When montroydite (HgO) (Pnma) (-2.4% uniaxial strain along [010], other dimensions held) is calculated with r2SCAN+D3(BJ), the mean electron mass is 1.21 electron masses.